First-principles data

compound	symmetry	system	method	result
(111)-oriented cubic Mg₂Ge surface	-	11.0 Å thin film	GGA-PBEsol	valence band maximum below the vacuum level 3.33 eV
LaBC	I4mm, No. 107	neutral carbon-site vacancy (VC), pure-element reservoirs, 24-atom supercell	r²SCAN	formation energy E_f 1.16 eV
HfZrN2	R-3m	(10-10) surface, 5.5 Å film	GGA-PBE	average DOS within approximately ±0.2 eV of the Fermi level 0.419 states/eV per atom
CdAs	-	slab cut parallel to the (010) plane, ~8 Å thick, outermost As replaced by Bi	HSE06	valence band maximum below the vacuum level 4.32 eV